Computed values

- TaNb2Ru9 (P-3m1), -0.8% biaxial strain in the (10-10) plane: PBEsol volume per atom 14.1 Å^3/atom
- ordered Mg₀.₅Zn₀.₅O (P3m1, trigonal): LDA volume per atom 11.6 Å^3/atom
- Sn₂Ge₃C₃ (Pm, monoclinic): PBE avg. NN distance at the C site (4 neighbors) 2.141 Å
- HfZr₄CN₄ (R-3m, rhombohedral), (11-20) in-plane biaxial strain of +2%: LDA volume per atom 12.0 Å^3/atom
- MnSeO₄ (manganese selenate) (Ama2, orthorhombic): rev-vdW-DF2 DOS near E_F (about ±0.4 eV) 0.271 states/eV per atom, spin polarization P close to the Fermi level 75.96 %, highest spin moment of any atom 2.440 μB, relative total energy (Pnma phase taken as zero) -117.3 meV atom⁻¹; vs measured: MnSeO4 (β, ZnSO4 type, Pnma): ordered moment 4.95 μB (for Mn, 5 K, neutron diffraction)
- ordered HfGa₀.₅Al₀.₅ (Cmmm, orthorhombic), (010) in-plane biaxial strain of +1%: PET-OMAD-S (machine-learned potential) volume per atom 18.3 Å^3/atom
- Ca₂Nb₂O₇ (calcium pyroniobate) (Cmc2₁, orthorhombic): PBEsol calculated bandgap energy 2.93 eV; vs measured: Ca2Nb2O7 (phase not stated): band gap 4.3 eV (powder)
- AuIn₂Sb₂ (P-1, triclinic): PBEsol length of lattice vector a 6.499 Å, b 6.555 Å, cell parameter along the c axis 6.620 Å, density 9.057 g cm⁻³, mean nearest-neighbour distance 2.856 Å, minimum first-shell distance around In 2.854 Å